Computed values

1. Ba2SrCaSe3S (space group Pm): r2SCAN-L (remark: doubtful: it includes the strain energy of another functional's geometry) mixing enthalpy with respect to P2/m Ba$_{2}$SrCaSe$_{4}$ and P2/m Ba$_{2}$SrCaS$_{4}$ 3.462 meV per atom
2. Ba2SrCaSe2S2 (space group P2/m): AM05 (remark: doubtful: it includes the strain energy of another functional's geometry) mixing enthalpy with respect to P2/m Ba$_{2}$SrCaSe$_{4}$ and P2/m Ba$_{2}$SrCaS$_{4}$ 7.967 meV per atom